{"compound": "Mg2SeI2", "system": "P-for-Se substitution in a sheet, 1 in every 9 substituted", "method": "r2SCAN+D3(BJ)-ATM", "work function φ [eV]": 6.33}
{"compound": "Ca3ZnAl3Ge2", "space_group": "P-62m", "system": "(10-10) surface, 18.1 Å film", "method": "DFT-PBEsol", "work function φ [eV]": 2.92}
{"compound": "Ag4CuIn", "space_group": "P4/mmm", "system": "(110) surface, 4.2 Å film", "method": "HISS", "work function φ [eV]": 4.33}
{"compound": "(010)-oriented Zr2CrN3 surface", "space_group": "Immm", "system": "t_film = 9.0 Å", "method": "DFT-PBEsol", "work function φ [eV]": 2.80}
{"compound": "RhPt", "space_group": "I41/amd", "system": "(110) surface, 9.5 Å film", "method": "vdW-DF-cx", "work function φ [eV]": 5.15}
{"compound": "(10-11)-oriented W6Ag surface", "space_group": "R-3", "system": "t_film = 7.8 Å", "method": "DFT-HSE06", "work function φ [eV]": 4.29}
{"compound": "(010)-oriented RbO2F2 surface", "space_group": "C2/m", "system": "t_film = 6.6 Å", "method": "v2-sregTM", "remark": "doubtful: the cells may differ in a second way, such as a distortion that only some of them made, so their differences needn't come from the stated change", "work function φ [eV]": 5.74}
{"compound": "(010)-oriented Y2FeC2 surface", "space_group": "C2/m", "system": "t_film = 10.0 Å", "method": "DFT-r2SCAN", "work function φ [eV]": 3.46}
{"compound": "Ti2GeN", "space_group": "R-3m", "system": "(11-20) surface, 9.0 Å film", "method": "DFT-HSE06", "work function φ [eV]": 3.31}
{"compound": "V4Cr5", "space_group": "I4/mmm", "system": "(110) surface, 6.1 Å film", "method": "DFT-HSE06", "work function φ [eV]": 4.95}
{"compound": "Ti3Mo2", "system": "(0001) surface slab, t_film ≈ 9 Å, surface ∥ parent {111}_cubic, outermost Ti → Mn", "method": "DFT-r2SCAN", "work function φ [eV]": 4.56}
{"compound": "(10-10)-oriented Ti3Cu4Ge2 surface", "space_group": "P-62m", "system": "t_film = 15.9 Å", "method": "r2SCAN+rVV10", "work function φ [eV]": 3.75}